We ran optB88-vdW on As substituting for O in MgLa2GeO6 (space group R-3) (1 in 18) (remark: doubtful) and found that its net spin magnetic moment per cell is 0.125 μ_B and its maximum local spin moment is 0.056 μ_B.
We ran LDA on a (11-20) slab of V2NbC2 (space group R-3m, no. 166) (10.5 Å thick layer) and found that its density of states N(E) averaged over approximately EF ± 0.2 eV is 0.617 states/eV per atom.
When a nitrogen atom occupying an oxygen lattice site (3-fold site) in AlIn2ScO6 (space group C2/m, no. 12) (1 in every 24 substituted) is calculated with r2SCAN+D3(BJ)-ATM (remark: doubtful: it includes the strain energy of another functional's geometry), the substitution energy E_sub is 4.7 eV.
We ran PBEsol on a (11-20) slab of ordered Ga0.6Al0.4P0.2Sb0.8 (space group R3m, no. 160) (4.2 Å thick layer) and found that its surface energy is 0.5 J m-2.